Task: estimate the hybrid DFT (HSE06) result for the (010) surface of CoCu7 in P21/m (3.7 Å film) (remark: doubtful: the result may have an error that comes from the set-up or the analysis).
Answer: largest spin moment on one atom 2.188 μB

Task: estimate the PET-OMat-S (machine-learned potential) result for Co1 Fe1 Ni3 in I4mm, #107.
Answer: lowest optical phonon at the zone centre (negative if imaginary) 106.1 cm⁻¹

Task: estimate the hybrid DFT (HSE06) result for the (010) surface of Mn2Rh3Ge in Cmmm (19.2 Å film).
Answer: net magnetic moment 1.61 μB/atom

Task: estimate the hybrid DFT (HSE06) result for the (010) facet of Cl1 Lu1 O3 Se1 in Pnma, #62 (6.8 Å thick film).
Answer: surface energy 0.37 J/m2

Task: estimate the DFT (LDA) result for Cu1 Hf1 S3 Tl1 in Cmcm, #63.
Answer: theoretical smallest direct gap 0.738 eV

Q: What does r2SCAN+rVV10+SOC give for a neutral vacant sulfur site (next to 3 Ta) in Hf2 S2 Se4 Ta1 in P3m1, #156 (36-atom supercell, elemental reference states) (remark: doubtful: it includes the strain energy of another functional's geometry)?
A: The formation energy is 2.80 eV.

Q: What does DFT (r2SCAN) give for BaMn2Bi2 in P21/m (remark: not the ground state)?
A: The volume is 29.9 Å³/atom.

Task: estimate the hybrid DFT (HSE06) result for Lu2TaNbO8 in C2.
Answer: theoretical band gap 5.34 eV

Q: What does r2SCAN+rVV10 give for Co1 Hf3 in Cmcm, #63?
A: The density of states within about 0.4 eV of the Fermi level is 1.102 states/eV per atom.

Task: estimate the hybrid DFT (HSE06) result for the (110) facet of Ba4 Br5 Sb1 in C2/m, #12 (9.5 Å thick film).
Answer: electron affinity 2.05 eV

Q: What does DFT (r2SCAN) give for Ge1 Sn1 V1 in P3_212, #153?
A: The net magnetic moment is 0.32 μB/atom.

Task: estimate the CHGNet 0.3.0 (machine-learned potential) result for CaNi4Sn2 in I4/mcm.
Answer: volume 16.6 Å³/atom

Task: estimate the WC result for Ga3AlSeTe5 in Cm.
Answer: mean electron effective mass 0.15 m_e

Task: estimate the r2SCAN+D3(BJ) result for a two-dimensional (2D) nanosheet of Mo1 Se4 Ta1 in Cm, #8 (2-layer-thick film).
Answer: electron affinity 5.35 eV

Q: What does DFT (LDA) give for the (010) facet of Ag1 La2 Si1 in P2_1/m, #11 (8.8 Å thick film) (remark: doubtful: it includes the strain energy of another functional's geometry)?
A: The surface energy is 1.10 J/m2.

Q: What does mBEEF give for the (010) facet of Br3 Cs1 Pd1 in C2/m, #12 (16.1 Å thick film) (remark: doubtful: it includes the strain energy of another functional's geometry)?
A: The surface energy is 0.08 J/m2.

Q: What does hybrid DFT (HSE06) give for the (010) facet of Ag2 Ca1 F8 Ge1 in Cmmm, #65 (7.6 Å thick film)?
A: The theoretical smallest direct gap is 4.142 eV.

Q: What does DFT (r2SCAN) give for cobalt-site manganese in Co1 O6 Sr2 Ta1 in Fm-3m, #225 (1-in-4 replacement) (remark: doubtful)?
A: The substitution energy is -0.76 eV.

Q: What does optB88-vdW give for the (110) facet of Hf1 Mn2 Nb1 in Fm-3m, #225 (4.3 Å thick film)?
A: The work function is 3.65 eV.

Q: What does DFT-PBEsol give for Fe4Ir7Ni in P-3m1?
A: The lattice constant a is 2.661 Å and the lattice constant c is 25.27 Å.

Task: estimate the DFT (r2SCAN) result for the (001) facet of Rh1 Ta1 in P4/nmm, #129 (17.9 Å thick film).
Answer: work function 3.60 eV

Q: What does r2SCAN+rVV10+SOC give for As3 Cd3 Pb2 Sb3 Sn1 in Cm, #8?
A: The theoretical band gap is 0.00 eV.

Q: What does DFT-PBEsol give for the (10-10) facet of P1 Ru1 Ti1 in P-62m, #189 (10.7 Å thick film)?
A: The work function is 3.93 eV.

Task: estimate the PET-OMat-S (machine-learned potential) result for the (101) facet of Au2 Cu1 Sc3 in P4/mmm, #123 (12.6 Å thick film).
Answer: surface energy 1.29 J/m2